Compound; System; Method; Quadrupole coupling eQVzz/h of ⁶⁹Ga [MHz]; Net spin on the atom (in its Voronoi cell) [electrons]
gallium nitride; Mg_Ga–Ca_Ga complex, charge 0, spin 1, about C1 symmetry, nucleus: Ga with 4 N at 1.93 to 1.95 Å, 5.38 Å from the atom with the most spin; r2SCAN on HSE06 geometries; 16.0; -0.007